Crystal	Symmetry	Case	Functional	Remark	Defect formation energy [eV]
ordered Si0.5Ge0.2Sn0.3	Imm2	neutral Ge-site vacancy (next to 4 Sn), 30-atom supercell, elemental reference states	r²SCAN	-	1.47
YRhPtSi2	I-4m2	neutral Si-on-Rh antisite, 25-atom cell, from the pure elements	optPBE-vdW	doubtful: it includes the strain energy of another functional's geometry	2.24
Hf2GaC	R3m	neutral Hf-on-Ga antisite, 28-atom cell, from the pure elements	r²SCAN	-	1.99
ordered Cd0.75Zn0.25S	R3m	neutral Zn self-interstitial, 32-atom supercell, elemental reference states	PBEsol	-	2.46
MgAg2TeSe4	Imma	neutral Mg vacancy, 32-atom cell, from the pure elements	PBEsol	-	2.86
Co2 Sn4 Zn1	R-3m	neutral Zn-on-Co antisite defect, 28-atom supercell, elemental reference states	HSE06	doubtful: it includes the strain energy of another functional's geometry	-0.04
Mo3 Re1 S4 Se4	Pmm2	neutral Se-site vacancy (next to 3 Mo), 24-atom supercell, elemental reference states	HSE06+D3(BJ)	doubtful: it includes the strain energy of another functional's geometry	3.61
Pt1 S1 Se3 Zr1	Pm	neutral S-on-Pt antisite defect, 24-atom supercell, elemental reference states	vdW-DF-cx	doubtful: it includes the strain energy of another functional's geometry	2.01
BaSrMg2Si2	P4mm	neutral Sr-on-Mg antisite, 24-atom cell, from the pure elements	PBEsol	-	1.02
Ca2 S6 Y3	C2/m	neutral Xe at an interstitial site, 33-atom supercell, elemental reference states	r²SCAN	-	3.94
Al2 Ni1 Ru2	I4mm	neutral Ni-on-Al antisite defect (14-fold site), 25-atom supercell, elemental reference states	HSE06	doubtful: it includes the strain energy of another functional's geometry	2.06
ordered In0.875Al0.125P	Fmm2	neutral P self-interstitial, 32-atom supercell, elemental reference states	r2SCAN+rVV10	doubtful	3.55
Pb7SSe4Te2	I4mm	neutral Pb vacancy (site 3 of 7), 28-atom cell, from the pure elements	PBEsol	-	1.60
Bi1 Pd5 Se1	P4/mmm	neutral Bi-site vacancy, 28-atom supercell, elemental reference states	r²SCAN	-	1.99
Al1 La6 Y1	P4/mmm	neutral La-site vacancy (next to 8 La and 4 Y), 32-atom supercell, elemental reference states	vdW-DF2	doubtful: it includes the strain energy of another functional's geometry	1.26
C3 Ge1 Si3 Sn1	Pm	neutral Ge-site vacancy, 32-atom supercell, elemental reference states	SevenNet-l3i5 (machine-learned potential)	-	1.19
C6 Nb1 Ta3 V2	P3m1	neutral C-site vacancy (site 6 of 6), 48-atom supercell, elemental reference states	rev-vdW-DF2	doubtful: it includes the strain energy of another functional's geometry	0.10
Br6 In1 Rb2 Sc1	R-3	neutral In self-interstitial, 30-atom supercell, elemental reference states	HSE06	-	1.88
Au1 Pd3	I4/mmm	neutral Au-on-Pd antisite defect (site 1 of 2), 32-atom host supercell, Au-rich regime	r²SCAN	-	-0.22
Bi1 Li2 Sb1 Te4	P2/m	neutral F at an interstitial site, 32-atom supercell, elemental reference states	PET-MAD-S 1.6 (machine-learned potential)	-	-2.78
Cd4 Mg1 S8 Zn3	Pm	neutral S-site vacancy (site 3 of 8), 32-atom supercell, elemental reference states	PBEsol	-	3.31
pseudo-hollandite TlCr5S8	-	neutral S-site vacancy (site 3 of 4), 28-atom supercell, elemental reference states	r²SCAN	not the ground state	2.79
SnGe10Si	Cm	neutral Ge vacancy (site 4 of 10), 36-atom cell, from the pure elements	LAK	doubtful: it includes the strain energy of another functional's geometry	2.45
Hf1 Mo1 N4 Zr2	P3m1	neutral N self-interstitial, 32-atom supercell, elemental reference states	PBEsol	-	1.80
C5 Hf1 W1 Zr3	R3m	neutral Hf-on-Zr antisite defect (site 2 of 3), 30-atom supercell, elemental reference states	PBEsol	-	-0.17
Al4 Co1 Ir1 Ni2	R-3m	neutral Ir-site vacancy, 32-atom supercell, elemental reference states	PBEsol	-	1.41
C6 Hf4 Nb1 Ti1	P3m1	neutral C-site vacancy (site 4 of 6), 48-atom supercell, elemental reference states	PBEsol	-	1.08
ScNi5Ga7	C2	neutral Sc-on-Ga antisite (next to 5 Ga, 5 Ni and 2 Sc), 26-atom cell, from the pure elements	PBEsol	-	0.21
Co1 Mo1 P2	P63/mmc	neutral Co-on-P antisite defect, 32-atom supercell, elemental reference states	r²SCAN	doubtful	2.70
Pd6 Ta1 Zn1	P4/mmm	neutral C at an interstitial site, 32-atom supercell, elemental reference states	PET-OMat-S (machine-learned potential)	-	1.75
Ca3 Cu1 O6 Rh1	C2/c	neutral O self-interstitial, 44-atom supercell, elemental reference states	PBEsol	-	0.92
B1 Cr1 Zr1	P4/nmm	neutral B self-interstitial, 24-atom supercell, elemental reference states	LDA	doubtful: it includes the strain energy of another functional's geometry	0.48